Simulation summary

O$_{12}$RhRu$_2$Sr$_6$ (space group C2/m)
functional: r2SCAN
mean Sr Bader volume: 16.3 Å^3
mean Rh Bader volume: 10.8 Å^3
mean Ru Bader volume: 9.9 Å^3
mean O Bader volume: 13.3 Å^3

CdMgO$_4$Pt (space group Imma)
functional: HSE06
calculated min. direct gap: 2.67 eV
calculated band-gap energy (incl. SOC): 2.69 eV
calculated direct gap E$_g$,dir with spin-orbit coupling included: 2.69 eV

AuTi$_2$Zn (space group P4/mmm)
functional: r2SCAN
imaginary part of the interband dielectric function at 0.5 eV: 63
imaginary part of the interband dielectric function at 0.75 eV: 31
imaginary part of the interband dielectric function at 1 eV: 28
imaginary part of the interband dielectric function at 1.25 eV: 16
imaginary part of the interband dielectric function at 1.5 eV: 16
imaginary part of the interband dielectric function at 2 eV: 15

C$_{12}$H$_{10}$Cl$_3$NO$_3$S (space group P2$_1$/m)
functional: r2SCAN+rVV10
shortest H–N distance: 1.04 Å
shortest C–H distance: 1.08 Å
NN C–C separation: 1.39 Å
shortest O–S distance: 1.46 Å
shortest C–Cl distance: 1.73 Å